compound  symmetry  functional  remark  highest phonon wavenumber at q = 0 (without LO–TO splitting) [cm-1]
GeSi11  Pmm2  optB88-vdW  without LO-TO splitting  502